First-principles data

Formula & Symmetry & Method & Result & experiment \\
\hline
ordered Cs₁.₅K₀.₅HfO₃ & P-1, #2 & DD-r2SCANH with spin-orbit coupling & calculated bandgap 6.91 eV & - \\
MoHf & Pm-3m, #221 & r²SCAN & ρ 12.56 g/cm³; E_coh per atom 5.93 eV per atom; electronic density of states at the Fermi level N(E_F) 1.826 per eV per atom & - \\
RuO₂ & Pbcn, #60 & r2SCAN+rVV10 & net magnetization 0.00 μB per atom & - \\
A15 OsNb₃ & - & r²SCAN & ρ 11.42 g/cm³; E_compound − E_competing phases -62 meV/atom; E_coh per atom 7.12 eV per atom; electronic density of states at the Fermi level N(E_F) 0.68 per eV per atom & density 11.59 g/cm³ \\